| crystal | system | functional | remark | initial-state contribution to the O 1s binding energy shift from the average over O atoms in the defect-free film [eV] | initial-state contribution to the O 1s binding energy shift, referenced to the same atom with no defect present [eV] |
|---|---|---|---|---|---|
| amorphous In-Ga-Zn oxide (In:Ga:Zn = 3:1:1) | O atom (bonded to 4 In; 2.78 Å from the defect) at an O vacancy holding two H (charge 0; as two H on metals; the missing O was bonded to 1 In and 3 Zn; nearest metals Zn at 1.9 Å, Zn at 2.1 Å, In at 2.1 Å, Zn at 2.8 Å and Zn at 3.3 Å) | r2SCAN | not checked against measurements; a learned potential made the glass; with the core hole its sign may differ | 0.00 | -0.17 |